Calculated properties

| compound | method | remark | energy change on exchange with a surface atom [eV] |
|---|---|---|---|
| isolated Mo adatom on a pseudomorphic Cu monolayer on Ru(0001) | r2SCAN+rVV10 | the adatom is metastable, as it's lower once it enters or rearranges the surface; it's partly embedded in the top layer; the added element's arrangement is assumed | -1.601 |
| a single Ir adatom on W(211) | DFT (PBEsol) | - | 0.609 |
| single adatom of Mo on Cu(100) with one quarter of its top-layer sites taken by Ge | r2SCAN+rVV10 | the adatom is metastable, as it's lower once it enters or rearranges the surface; the added element's arrangement is assumed | -1.159 |
| single adatom of Mo on Ta(110) with one quarter of its top-layer sites taken by Zn | r2SCAN+rVV10 | the added element's arrangement is assumed | -1.658 |
| Mo self-adatom on Mo(110) with 25 at.% Bi in the outermost layer | r2SCAN+rVV10 | the adatom is metastable, as it's lower once it enters or rearranges the surface; the adatom is partly embedded, or the surface buckles under it; the added element's arrangement is assumed | -2.771 |